First-principles data

[transition-state theory on HSE06-D3(BJ)//r²SCAN+rVV10] a-SiO₂ slab with 4.1 surface OH per nm², acetone adsorbed, cell footprint 1.45 nm², gas pressure set to 10 Pa (remark: not checked against measurements; one patch of a glass that a learned potential made; the slab has a lower form): log₁₀ of the equilibrium fractional surface coverage of the undissociated molecule at 250 °C, reactions excluded = -2.4
[transition-state theory on r²SCAN+rVV10] W(110) (clean surface), MoF6 adsorbed on a full inhibitor layer of bis(dimethylamino)dimethylsilane (bound by SiMe2(NMe2)2 → SiC4H12N* + C2H6N*; 1.3 per nm²), less one molecule per cell,, cell footprint 1.48 nm², gas pressure set to 10 Pa (remark: not checked against measurements; with estimated vibrations): log₁₀ of the equilibrium fractional surface coverage of the undissociated molecule at 400 °C, reactions excluded = 0.0